Crystal & System & Theory & Remark & Core-level N 1s binding energy (from the Fermi level, calibrated to one measured line) [eV] & Core-level N 1s binding-energy shift (relative to the substrate's own line) [eV] \\
\hline
clean (100) surface of TiN & surface N atom (bonded to 5 Ti, and to Al of the adsorbate; 0.1 Å above the adsorbate-free surface's top heavy atom) beside intact adsorbed AlEt3, coverage 0.86 × 10¹⁴ cm⁻² & RPBE ΔSCF on r2SCAN+rVV10 geometries & its lab check passed, but had no case like this & 397.15 & -0.06 \\